DFT results

## Ag3Rb2FrSb2 (#166)
HSE06 results
lowest optical phonon at the zone centre (negative if imaginary): 33.26 cm⁻¹